When tetragonal Sr4ZnCdPb4O2S12 (P-4) is calculated with DFT-PBEsol, the computed band gap is 0.75 eV. We ran PET-OMat-S (machine-learned potential) on orthorhombic La2BiTe (Cmme) and found that its Hill shear modulus is 22.77 GPa, its modulus of elasticity (Hill average) is 59.07 GPa, its ω_max(Γ) of the simulation cell is 131.7 cm⁻¹, its energy difference ΔE with respect to the I41/amd ordered configuration is 1.648 meV atom⁻¹, its νH is 0.297 and its polycrystalline longitudinal sound velocity is 3.315 km/s. When Co3Ni3Al5Ge (Cmm2) is calculated with DFT-r2SCAN, the total magnetic moment per atom is 0.22 μB per atom. When V4Mn (I4/m) is calculated with DFT-PBEsol, the lowest ω_opt(Γ) (< 0 if imaginary) is 209.0 cm⁻¹. When RbCaSbI6 (P312) is calculated with PET-MAD-S 1.6 (machine-learned potential) (remark: without LO-TO splitting), the highest optical phonon frequency at Γ is 185 cm⁻¹. We ran r2SCAN+D3(BJ) on triclinic C10H8Br2Cl2P2Pt (P-1) and found that its mean atomic volume is 13.7 Å³ per atom. When tetragonal TiNi4S4 (I-42m) is calculated with PBEsol+DMFT, the maximum PM-phase persistent d-shell moment is 0.296 μ_B, the highest instantaneous on-site magnetic moment of the d electrons is 1.558 μ_B and the QP mass enhancement is 1.900. When rhombohedral Sc4CoAu2Ga (R-3m) is calculated with DFT-PBEsol, the mean atomic volume is 17.8 Å³ per atom. We ran rVV10 on bcc Ar and found that its mean atomic volume is 34.3 Å³ per atom. We ran PBEsol+DMFT on cubic CrSn (P2_13) (remark: not the ground state) and found that its maximum PM-phase persistent d-shell moment is 2.522 μ_B and its highest instantaneous on-site magnetic moment of the d electrons is 3.097 μ_B. When rhombohedral Mg2Zn3S4Te (R3m) is calculated with DFT-PBEsol, the lowest ω_opt(Γ) (< 0 if imaginary) is 22.82 cm⁻¹, the threshold energy for strong absorption (10 per micrometer) is 3.279 eV, the 589 nm reflectivity is 21.91 %, the real refractive index (589 nm) is 2.758, the extinction coefficient κ (λ = 589 nm) is 0.068 and the real refractive index (193 nm) is 2.140. We ran DFT-r2SCAN on tetragonal Sc2ZnAl (P4/mmm) and found that its E_form is -0.47 eV atom⁻¹. When orthorhombic RbNaBi2Ti4O12 (Amm2) is calculated with DFT-PBEsol, the computed band gap is 2.40 eV. We ran r2SCAN+rVV10 on monoclinic Ti4CoNi3Si4 (Pm) and found that its computed band gap is 0.00 eV. We ran rev-vdW-DF2 on ZnHgS2 (P21/m) and found that its unit-cell edge length a is 6.076 angstrom, its b lattice parameter is 3.909 angstrom, its cell parameter along the c axis is 7.940 angstrom, its theoretical density is 5.815 g/cc, its ⟨dNN⟩ is 2.345 angstrom and its conventional unit cell angle β is 91.29 degrees. When Ti4CoCu8Al3 (P4/mmm) is calculated with HISS (remark: doubtful: the cells may be in different spin or electronic states, so their differences needn't come from the stated change), the total magnetic moment per atom is 0.39 μB per atom. When BaAl2TiO6 (R-3) (on the lattice of BaAl2HfO6) is calculated with DD-r2SCANH, the computed direct band gap is 6.064 eV and the median optical transition energy is 11.87 eV. When trigonal TiSnTaSe6 (P3m1) is calculated with HSE06+D3(BJ), the mean atomic volume is 21.7 Å³ per atom. When tetragonal La2Ni4AlSi3 (P-4m2) is calculated with vdW-DF-cx, the DOS within ~0.2 eV of EF is 0.719 states/eV per atom. We ran vdW-DF3-opt1 on orthorhombic Pb2SeTe (Pmn2_1) and found that its E_form is -0.45 eV atom⁻¹. We ran DFT-r2SCAN on alpha-CsPbCl3 and found that its hole conductivity effective mass (directional harmonic mean) is 0.215 m0. We ran r2SCAN+rVV10 on cubic Sr3CaO (Pm-3m) and found that its E_form is -1.03 eV atom⁻¹. When tetragonal YMnSb2 (P4/nmm) is calculated with AM05, the DOS within ~0.2 eV of EF is 0.863 states/eV per atom and the largest local spin magnetic moment μ_spin is 3.290 μ_B. We ran B3PW91 on CCl3F3Si (C2/m) and found that its computed band gap is 8.17 eV. When orthorhombic Hf2Ti2Hg2AlGa (Pmm2) is calculated with DFT-HSE06, the E_form is -0.25 eV atom⁻¹. We ran DFT-HSE06 on tetragonal Ru3Co2 (I4/mmm) (uniaxial strain ε = +1.2% along [001]) and found that its DOS within ~0.2 eV of EF is 0.604 states/eV per atom, its electron spin polarization in an energy window around EF is -9.42 % and its largest local spin magnetic moment μ_spin is 2.145 μ_B. We ran PET-OMat-S (machine-learned potential) on Y6P2SbAs3 (Cm) and found that its E_form is -1.51 eV atom⁻¹. When tetragonal Ru2Al3 (I4/mmm) (uniaxial strain ε = +0.75% along [100]) is calculated with DFT-r2SCAN, the strain energy per atom is 0.666 meV atom⁻¹ and the tension-positive uniaxial stress is 2.172 GPa. We ran r2SCAN+D3(BJ) on C7H8N4S (P21) (at 1 GPa) and found that its computed band gap is 2.65 eV. When Ga4As3Sb (P-4m2) (on the lattice of In4As3Sb) is calculated with GFN1-xTB (tight binding), the B0 is 24 GPa. We ran DFT-HSE06 on rhombohedral Fe4ZnGa3 (R-3m) (under uniaxial strain of -2.4% in the [1-100] direction, other dimensions fixed) and found that its computed band gap is 0.00 eV. When monoclinic IrNiCu2 (C2/m) (-1% (100) biaxial strain) is calculated with vdW-DF-cx, the computed band gap is 0.00 eV.